According to r2SCAN+rVV10, ZnMnAl4Se8 (P-4) (at 600 K) has a phonon frequency at which cumulative κ_lat reaches 50% of the total of 38 cm-1 and a phonon frequency at which cumulative κ_lat reaches 90% of the total of 86 cm-1.

According to r2SCAN and HSE06, BaLaCuO4 (I4mm) has a clamped-ion dielectric permittivity ε(∞) of 7.46, an ε0 − ε∞ of 17.6, a n of 2.73, a n_max − n_min of 0.135, a R (below Eg) of 0.215 and an electronic contribution to the polarizability of 16.0 Å³ per formula unit.

At the HSE06 + SOC level, p-type conduction in BaCuP (P6_3/mmc) shows a thermopower S with 1e+18 carriers/cm³ at 600 K of 16 uV/K, a thermopower S with 1e+19 carriers/cm³ at 600 K of 37 uV/K, a thermopower S with 1e+20 carriers/cm³ at 600 K of 108 uV/K and a thermopower S with 1e+21 carriers/cm³ at 600 K of 45 uV/K.

At the r²SCAN level, double perovskite Sr2HoRuO6 (at T = 600 K) shows a phonon frequency at which cumulative κ_lat reaches 50% of the total of 60 cm-1 and a phonon frequency at which cumulative κ_lat reaches 90% of the total of 185 cm-1.

According to HSE06 + SOC, Ca3ZnON2 (P4/mmm) has a thermoelectric power of the undoped crystal at 900 K of 27 uV/K.

At the r²SCAN level, AgCu2VSe4 (P-42m) (at T = 300 K) shows a median mean free path (MFP) of heat-conducting phonons of 100 nm, a median group velocity of heat-carrying phonons of 1.5 km s⁻¹ and a median lifetime of heat-carrying phonons of 57 ps.

According to HSE06 + SOC, GaGeS (R-3m) has a relaxation-time-normalized electrical conductivity of the undoped crystal at 600 K of 0.0051 ×10¹⁸ per Ω m s and a relaxation-time-normalized electrical conductivity of the undoped crystal at 900 K of 0.073 ×10¹⁸ per Ω m s.

At the r2SCAN+U+rVV10 level, CoMn3O8 (R-3m) shows a constant-volume specific heat (Cv, 298 K) of 0.577 kJ/(kg K).

At the r2SCAN+rVV10 level, PtGeS4 (C2/m) (at T = 300 K) shows a 3rd-order/2nd-order force ratio in percent for thermal displacements with classical statistics of 13, a four-phonon scattering as a percentage of all scattering of heat-carrying phonons of 3 and an off-diagonal contribution to lattice thermal conductivity in percent of 0.00.

At the r²SCAN level, Mg2ZnBN3 (P6_3/mmc) shows a one-dimensional r.m.s. amplitude of vibration of magnesium atoms at 298 K of 0.081 Å, a one-dimensional r.m.s. amplitude of vibration of zinc atoms at 298 K of 0.083 Å, a one-dimensional r.m.s. amplitude of vibration of boron atoms at 298 K of 0.082 Å and a one-dimensional r.m.s. amplitude of vibration of nitrogen atoms at 298 K of 0.082 Å.

At the r²SCAN level, CaNbSbO6 (P-31c) (at T = 300 K) shows a phonon thermal conductivity in the a direction inside one 100 nm grain of 5.2 W m-1 K-1, a lattice thermal conductivity along the b axis within a single 100 nm grain of 5.2 W m-1 K-1 and a single-grain lattice thermal conductivity κl (c axis, 100 nm grain) of 2.5 W m-1 K-1.

According to HSE, double perovskite Ba2CoWO6 has a clamped-ion dielectric permittivity ε(∞) of 4.49, a n of 2.12, a n_max − n_min of 0.000, a R (below Eg) of 0.129 and an electronic contribution to the polarizability of 17.2 Å³ per formula unit.

At the r2SCAN + SOC level, PrRh3C (Pm-3m) (remark: The undoped crystal's own electrons and holes change the coefficient by 10 μV/K or more up to 10²¹ per cm³ at 300 K, up to 10²¹ at 600 K and up to 10²¹ at 900 K, and the second set's often at heavier doping and lower temperature too. Those values, of which some even have their sign reversed, hang on the overlap, and on giving electrons and holes the same relaxation time. r2SCAN can close a real gap. In the DFT code and without spin-orbit coupling, HSE06 gives these bands no gap) shows a relaxation-time-normalized electrical conductivity of the undoped crystal at room temperature of 150 ×10¹⁸ per Ω m s, a relaxation-time-normalized electrical conductivity of the undoped crystal at 600 K of 150 ×10¹⁸ per Ω m s and a relaxation-time-normalized electrical conductivity of the undoped crystal at 900 K of 150 ×10¹⁸ per Ω m s.

At the r2SCAN+rVV10 level, NiGeSe3 (C2/m) (remark: without LO-TO splitting) shows a highest phonon wavenumber at q = 0 (without LO–TO splitting) of 321 cm-1.

According to HSE06 + SOC, n-type carriers in CdSiAsP (I2_12_12_1) has a thermopower S with 1e+18 carriers/cm³ at 900 K of -583 uV/K, a thermopower S with 1e+19 carriers/cm³ at 900 K of -388 uV/K, a thermopower S with 1e+20 carriers/cm³ at 900 K of -215 uV/K and a thermopower S with 1e+21 carriers/cm³ at 900 K of -103 uV/K.

At the HSE06 + SOC level, p-type conduction in Na3P3O6N3H3·H2O (C2) (remark: The holes are so heavy that they may hop rather than move in bands, which the calculation assumes) shows a (S²σ/τ)_max at room temperature of 2.6 ×10¹⁰ W/(m K² s), a (S²σ/τ)_max at T = 600 K of 2.4 ×10¹⁰ W/(m K² s) and a (S²σ/τ)_max at T = 900 K of 2.6 ×10¹⁰ W/(m K² s).

At the r2SCAN+rVV10 level, BaAuVTe3 (P2_1/m) (remark: has imaginary modes) shows a min. phonon freq. (imag. as negative) of -68 cm-1 and an upper limit of the phonon spectrum of 200 cm-1.

According to HSE06 + SOC, n-type carriers in BaB2S4 (Cc) has a thermopower S with 1e+18 carriers/cm³ at room temperature of -576 uV/K, a thermopower S with 1e+19 carriers/cm³ at room temperature of -379 uV/K, a thermopower S with 1e+20 carriers/cm³ at room temperature of -186 uV/K and a thermopower S with 1e+21 carriers/cm³ at room temperature of -36 uV/K.

According to r2SCAN+U, Cs2U(PO4)2 (P-3m1) (remark: has imaginary modes) has an upper limit of the phonon spectrum of 1177 cm-1 and a highest Γ-point LO phonon wavenumber of 1174 cm-1.

According to HSE06 + SOC, n-type carriers in Ba2TeSe3 (Immm) has a thermopower S with 1e+18 carriers/cm³ at 900 K of -8 uV/K, a thermopower S with 1e+19 carriers/cm³ at 900 K of -8 uV/K, a thermopower S with 1e+20 carriers/cm³ at 900 K of -6 uV/K and a thermopower S with 1e+21 carriers/cm³ at 900 K of -2 uV/K.

According to HSE, p-type conduction in beta-germanium disulphide (P2_1/c) has a thermopower S with 1e+18 carriers/cm³ at 900 K of 742 uV/K, a thermopower S with 1e+19 carriers/cm³ at 900 K of 543 uV/K, a thermopower S with 1e+20 carriers/cm³ at 900 K of 345 uV/K and a thermopower S with 1e+21 carriers/cm³ at 900 K of 150 uV/K.

According to r2SCAN+U, tavorite-type vanadium fluorophosphate (at T = 300 K) has a 3rd-order/2nd-order force ratio in percent for thermal displacements with classical statistics of 14, a four-phonon scattering as a percentage of all scattering of heat-carrying phonons of 10 and an off-diagonal contribution to lattice thermal conductivity in percent of 5.

According to r2SCAN + SOC, p-type conduction in lead zirconate titanate 50/50 (Cm) has a (S²σ/τ)_max at room temperature of 11 ×10¹⁰ W/(m K² s), a (S²σ/τ)_max at T = 600 K of 34 ×10¹⁰ W/(m K² s) and a (S²σ/τ)_max at T = 900 K of 53 ×10¹⁰ W/(m K² s).

At the r2SCAN+rVV10 level, AuSbSe (Cm) (at T = 300 K) (remark: metallic, and in good metals electrons carry most of the heat; the lattice part leaves out scattering by electrons, so may be too high) shows a κ_lat of 4.8 W m-1 K-1, an isotopically pure κph of 4.9 W m-1 K-1, a κ_lat (grain size 100 nm) of 3.4 W m-1 K-1, a phononic thermal diffusivity of 2.9 mm²/s, an isochoric heat capacity per unit volume of 1.65 MJ/(m³ K) and a Cv-weighted anharmonic phonon linewidth as % of frequency of 1.2.